DFT results

## Sr-Sc-Pt-Zn compound SrScPt₂Zn in F222, No. 22
DFT (PBEsol) results
average volume per atom: 20.7 Å³/atom

## LaHBrI in R3m, No. 160, under 0.5 GPa
SevenNet-l3i5+D3(BJ) (machine-learned potential) results
average volume per atom: 26.9 Å³/atom

## Ga₂Al₅As₅Sb₂ in R3m, No. 160
DFT (r2SCAN) results
average volume per atom: 24.5 Å³/atom

## Si3C in P-4m2
Tersoff (force field) results
remark: doubtful: it relaxed to a cell whose proportions differ from the given one's by over 8%
average volume per atom: 14.2 Å³/atom